| formula | case | method | remark | monolayer thickness (from the uncoated surface's top atom to the molecules', not counting H) [Å] |
|---|---|---|---|---|
| bare monoclinic HfO2(-111) substrate | ordered monolayer of the thiol C6H6S (R-SH → RS* + H*, R = phenyl, H* on a surface anion), 4.58 molecules/nm², 2 per cell | rev-vdW-DF2 | this kind of calculation missed its lab check; protons moved, so the layer isn't quite the equation's product | 5.1 |
| bare Cu(111) surface | ordered monolayer of the alkyne C14H26 (R-C≡CH → RCC* + ½ H2, R = dodecyl), 4.55 molecules/nm², 1 per cell | rev-vdW-DF2 | this kind of calculation missed its lab check | 14.1 |
| pristine (0001) face of the α polymorph of Al2O3 | ordered monolayer of the phosphonic acid C6H7O3P (R-PO(OH)2 → RPO3H* + H*, R = phenyl, H* on a surface anion), 2.56 molecules/nm², 1 per cell | rev-vdW-DF2 | this kind of calculation missed its lab check; protons moved, so the layer isn't quite the equation's product; includes a rearrangement of the surface | 7.3 |
| bare Mo(110) surface | ordered monolayer of the carboxylic acid C13H10O2 (R-COOH → RCOO* + ½ H2, R = biphenyl-4-yl), 4.09 molecules/nm², 2 per cell | rev-vdW-DF2 | this kind of calculation missed its lab check; a carboxylate has bent over, and binds through its carbon too | 9.4 |
| bare Cu2O(111) | ordered monolayer of the phosphonic acid C6H6F9O3P (R-PO(OH)2 → RPO3H* + H*, R = 1H,1H,2H,2H-perfluorohexyl, H* on a surface anion), 3.23 molecules per nm², 1 per cell | rev-vdW-DF2 | this kind of calculation missed its lab check; a non-stoichiometric surface may be more stable; includes a rearrangement of the surface | 9.4 |
| bare W(110) surface | ordered monolayer of the phosphonic acid C8H19O3P (R-PO(OH)2 → RPO3* + H2, R = octyl), 4.72 molecules/nm², 1 per cell | rev-vdW-DF2 | this kind of calculation missed its lab check | 11.5 |
| bare Ru(0001) surface | ordered monolayer of the amine C6H7N (R-NH2 → RNH2*, R = phenyl), 3.97 molecules/nm², 2 per cell | rev-vdW-DF2 | this kind of calculation missed its lab check | 5.3 |